First-principles data

## rhombohedral ordered InP0.75As0.25 [No. 166]
DFT-LDA results
average volume per atom: 20.5 Å³/atom

## rhombohedral Mo2GaC [No. 160]
DFT (r2SCAN) results
DOS within ~0.2 eV of EF: 0.485 states/eV per atom
average electron speed at the Fermi level: 4.779 10⁵ m/s

## orthorhombic Ag2FeSnS4 [No. 42]
HSEsol results
magnetic moment: 0.00 Bohr magnetons per atom

## orthorhombic TaWV2P4 [No. 42]
DFT (PBEsol) results
bulk elastic modulus: 210 GPa

## rhombohedral TiMoS4 [No. 160], -1.6% uniaxial deformation along [1-100]
r²SCAN+D3(BJ) results
DOS within ~0.2 eV of EF: 0.249 states/eV per atom
E_strained − E_unstrained: 2.538 meV per atom
σ (uniaxial, tension positive): -2.836 GPa

## tetragonal Ba2SeH2 [No. 139], -0.5% (100) biaxial strain
PET-OMat-S+D3(BJ) (machine-learned potential) results
remark: without LO-TO splitting
maximum zone-center phonon frequency (no LO-TO splitting): 853 1/cm

## hexagonal NbIr3 [No. 194]
hybrid DFT (HSE06) results
remark: doubtful
DOS within ~0.2 eV of EF: 0.268 states/eV per atom

## rhombohedral ordered Mg0.2Hg0.8Se [No. 160]
B3LYP+SOC results
calculated Eg: 0.25 eV

## cubic Zr2PdAu [No. 225]
PET-OMat-S (machine-learned potential) results
average volume per atom: 19.5 Å³/atom

## LaSnSbS6 [P312]
DFT (r2SCAN) results
remark: doubtful
CBM effective mass: 0.70 m0

## tetragonal TiZn [No. 129], lattice parameters set to TiAg values
WC results
calculated Eg: 0.00 eV

## rhombohedral Y2Ge [No. 166]
DFT (r2SCAN) results
DOS within ~0.2 eV of EF: 0.794 states/eV per atom
average electron speed at the Fermi level: 2.737 10⁵ m/s

## rhombohedral LuRhF6 [No. 148]
DSH results
calculated Eg: 8.45 eV

## hexagonal In2GaAlO6 [No. 187]
PBE0 results
calculated smallest direct gap: 4.538 eV

## orthorhombic Cu2ZnSiS2Se2 [No. 42]
LDA (VWN) results
CBM effective mass: 0.13 m0

## rhombohedral Rh5Pb [No. 155]
DFT (r2SCAN) results
average volume per atom: 15.1 Å³/atom

## monoclinic TiTeSe4 [No. 12]
r²SCAN+D3(BJ) results
enthalpy of formation: -0.63 eV/atom

## L12 Au3Ni [No. 221]
hybrid DFT (HSE06) results
wavenumber of the lowest-lying optical phonon at the Brillouin zone centre (negative if imaginary): 88.90 1/cm

## monoclinic SrCa2Tl2As4 [No. 12]
hybrid DFT (HSE06) results
calculated Eg: 0.46 eV

## trigonal Rb6Te2SeS [No. 143]
hybrid DFT (HSE06) results
remark: doubtful: it includes the strain energy of another functional's geometry
enthalpy of formation: -1.08 eV/atom

## orthorhombic Hf2N2S [No. 71], -1.2% uniaxial deformation along [010]
DFT (PBEsol) results
maximum distance from Hf to its first-shell neighbors: 2.120 Å
average transverse strain: 0.366 %

## orthorhombic Ge3Pb3C2 [No. 25]
HISS results
remark: without LO-TO splitting
maximum zone-center phonon frequency (no LO-TO splitting): 721 1/cm

## WZr3Se4Te4 [P3m1], on the lattice of WMo3Se4Te4
SCAN+rVV10 results
DOS within ~0.4 eV of EF: 0.589 states/eV per atom

## trigonal Ni9In2Sb [No. 164]
HSEsol results
magnetic moment: 0.42 Bohr magnetons per atom